Simulation summary

compound & space group & system & functional & average DOS within approximately ±0.4 eV of the Fermi level [states/eV per atom] \\
\hline
NbWIrO9 & P3 & neutral H interstitial, 36-atom cell & DFT-PBEsol & 0.321 \\
orthorhombic MoTi & Pmmn & neutral Mo vacancy (8-fold site), 32-atom supercell & DFT-HSE06 & 0.701 \\